Computed values

MgO3Zn2 (space group Imm2, no. 44) by MACE-MPA-0 (machine-learned potential) → energy relative to the C2 order with 56% unlike pairs 1.033 meV/atom